First-principles data

At the r2SCAN meta-GGA level, the calcium ruthenium iridium arsenide CaRuIrAs2 (I-4m2) shows a C11 of 207 GPa, a C12 of 93.8 GPa, a C13 of 55.4 GPa, a C33 of 73.4 GPa, a C44 of 3.6 GPa and a C66 of 98.2 GPa.
According to r2SCAN meta-GGA, Sc5Ge2Bi2 (Cmce) has a C11 of 149 GPa, a C12 of 42.7 GPa, a C13 of 41.9 GPa, a C22 of 144 GPa, a C23 of 26.9 GPa and a C33 of 139 GPa.
According to r2SCAN+U, NiO4Sb (I41md) has a C11 of 365 GPa, a C12 of 13.8 GPa, a C13 of 143 GPa, a C33 of 379 GPa, a C44 of 101 GPa and a C66 of 36.5 GPa.
According to r2SCAN meta-GGA, the titanium carbide Ti2C (Pnma) has a C44 of 96.6 GPa, a C55 of 80.0 GPa and a C66 of 111 GPa.
According to r2SCAN meta-GGA, intermetallic MnPt2Cu (I4/mmm) has a C11 of 272 GPa, a C12 of 159 GPa, a C13 of 160 GPa, a C33 of 242 GPa, a C44 of 99.6 GPa and a C66 of 119 GPa.
At the r2SCAN meta-GGA level, BaMnAl4 (Pmma) shows a C44 of 30.0 GPa, a C55 of 31.8 GPa and a C66 of 57.8 GPa.
At the r2SCAN+rVV10 level, FInO3Te (P21/c) shows a C46 of 7.8 GPa.
At the r2SCAN meta-GGA level, LaMg4Ni2 (P42/mnm) shows a C11 of 91.9 GPa, a C12 of 33.2 GPa, a C13 of 50.4 GPa, a C33 of 59.0 GPa, a C44 of 35.8 GPa and a C66 of 25.0 GPa.
According to r2SCAN+rVV10, In2SnBi2 (C2/m) has a C11 of 64.6 GPa, a C12 of 44.5 GPa, a C13 of 26.1 GPa, a C22 of 62.2 GPa, a C23 of 27.0 GPa and a C33 of 98.1 GPa.
According to r2SCAN meta-GGA, CuK6O8Si2 (P-1) has a C44 of 30.2 GPa, a C55 of 19.4 GPa, a C66 of 22.0 GPa, a C14 of -1.6 GPa, a C15 of -2.8 GPa and a C16 of -2.1 GPa.
According to r2SCAN+rVV10, C9H9Br3 (P-1) has a C11 of 17.8 GPa, a C12 of 3.5 GPa, a C13 of 8.1 GPa, a C22 of 36.0 GPa, a C23 of 7.6 GPa and a C33 of 27.8 GPa.
At the r2SCAN meta-GGA level, O7Te2Zn2 (P1) shows a C24 of 19.6 GPa, a C25 of -8.7 GPa, a C26 of -13.4 GPa, a C34 of 11.2 GPa, a C35 of -9.9 GPa and a C36 of -5.1 GPa.